According to DFT (r2SCAN), rhombohedral Li₂Pt₃Sb₂ (#160) has a minimum lithium–platinum bond distance d_min of 2.63 Å and a minimum platinum–antimony bond distance d_min of 2.66 Å.

At the DFT (r2SCAN) level, RhPdZnAl (P4mm) shows a minimum rhodium–aluminum bond distance d_min of 2.54 Å, a minimum rhodium–zinc bond distance d_min of 2.61 Å and a minimum palladium–aluminum bond distance d_min of 2.63 Å.

According to DFT (r2SCAN), orthorhombic Ta₆Mo₅Cr (#71) has a minimum tantalum–molybdenum bond distance d_min of 2.75 Å and a minimum tantalum–chromium bond distance d_min of 2.79 Å.

According to DFT (r2SCAN), rhombohedral Mn₆Fe₆GeSi₃ (#166) has a minimum iron–silicon bond distance d_min of 2.36 Å, a minimum manganese–iron bond distance d_min of 2.39 Å, a dNN(Mn–Mn) of 2.43 Å and a minimum iron–germanium bond distance d_min of 2.48 Å.